{"compound": "clean molybdenum (110) surface", "system": "ordered monolayer of the alkyne C8H6 (R-C≡CH → RCC* + ½ H2, R = phenyl), 4.77 molecules per nm², 2 per cell", "method": "r2SCAN+rVV10 on rev-vdW-DF2 geometries", "remark": "this kind of calculation missed its lab check; such changes were mostly too negative", "work-function modification Δϕ due to the coating [eV]": -0.76}
{"compound": "bare W(110)", "system": "ordered monolayer of the thiol C11H24S (R-SH → RS* + ½ H2, R = undecyl), 3.54 molecules per nm², 1 per cell", "method": "r2SCAN+rVV10 on rev-vdW-DF2 geometries", "remark": "this kind of calculation missed its lab check; such changes were mostly too negative", "work-function modification Δϕ due to the coating [eV]": -1.85}
{"compound": "clean copper (111) surface", "system": "ordered monolayer of the alkyne C20H38 (R-C≡CH → RCC* + ½ H2, R = octadecyl), 5.21 molecules per nm², 2 per cell", "method": "optB88-vdW on rev-vdW-DF2 geometries", "remark": "this kind of calculation missed its lab check; such changes were mostly too negative; noisy by about 0.05 eV", "work-function modification Δϕ due to the coating [eV]": -1.86}
{"compound": "alpha-phase Al2O3 with a clean exposed (0001) plane", "system": "ordered monolayer of the carboxylic acid C3H6O2 (R-COOH → RCOO* + H*, R = ethyl, H* on a surface anion), 2.56 molecules per nm², 1 per cell", "method": "BEEF-vdW on rev-vdW-DF2 geometries", "remark": "this kind of calculation missed its lab check; such changes were mostly too negative", "Φ_coated − Φ_uncoated (step in E_vac at zero band bending) [eV]": -0.40}
{"compound": "uncoated Cu2O(111) substrate", "system": "ordered monolayer of C6H6O (R-OH → RO* + H*, R = phenyl, H* on a surface anion), 4.84 molecules per nm², 3 per cell", "method": "BEEF-vdW on rev-vdW-DF2 geometries", "remark": "this kind of calculation missed its lab check; such changes were mostly too negative; a non-stoichiometric surface may be more stable; not every molecule is bonded to the surface; protons moved, so the layer isn't quite the equation's product; includes a rearrangement of the surface", "Φ_coated − Φ_uncoated (step in E_vac at zero band bending) [eV]": -0.23}
{"compound": "clean ruthenium (0001) surface", "system": "ordered monolayer of the thiol C4H10S (R-SH → RS* + ½ H2, R = butyl), 5.29 molecules per nm², 1 per cell", "method": "optB88-vdW on rev-vdW-DF2 geometries", "remark": "this kind of calculation missed its lab check; such changes were mostly too negative; noisy by about 0.05 eV", "work-function modification Δϕ due to the coating [eV]": -2.41}
{"compound": "TiO2 (anatase, (101) surface, no adsorbates)", "system": "ordered monolayer of the phosphonic acid C12H11O3P (R-PO(OH)2 → RPO3H* + H*, R = biphenyl-4-yl, H* on a surface anion), 5.17 molecules per nm², 2 per cell", "method": "r2SCAN+rVV10 on rev-vdW-DF2 geometries", "remark": "this kind of calculation missed its lab check; such changes were mostly too negative; not every molecule is bonded to the surface; protons moved, so the layer isn't quite the equation's product", "Φ_coated − Φ_uncoated (step in E_vac at zero band bending) [eV]": -1.75}
{"compound": "bare (001)-oriented monoclinic HfO2 surface", "system": "ordered monolayer of the phosphonic acid C11H25O4P (R-PO(OH)2 → RPO3H* + H*, R = 11-hydroxyundecyl, H* on a surface anion), 2.53 molecules per nm², 2 per cell", "method": "BEEF-vdW on rev-vdW-DF2 geometries", "remark": "this kind of calculation missed its lab check; such changes were mostly too negative; protons moved, so the layer isn't quite the equation's product; includes a rearrangement of the surface", "Φ_coated − Φ_uncoated (step in E_vac at zero band bending) [eV]": -1.38}
{"compound": "clean cobalt (0001) surface", "system": "ordered monolayer of the amine C18H39N (R-NH2 → RNH2*, R = octadecyl), 4.76 molecules per nm², 1 per cell", "method": "r2SCAN+rVV10 on rev-vdW-DF2 geometries", "remark": "this kind of calculation missed its lab check; such changes were mostly too negative", "work-function modification Δϕ due to the coating [eV]": -3.06}
{"compound": "bare (001)-oriented monoclinic WO3 surface", "system": "ordered monolayer of the phosphonic acid C10H6F17O3P (R-PO(OH)2 → RPO3H* + H*, R = 1H,1H,2H,2H-perfluorodecyl, H* on a surface anion), 3.69 molecules per nm², 2 per cell", "method": "optB88-vdW on rev-vdW-DF2 geometries", "remark": "this kind of calculation missed its lab check; such changes were mostly too negative; protons moved, so the layer isn't quite the equation's product", "Φ_coated − Φ_uncoated (step in E_vac at zero band bending) [eV]": -0.15}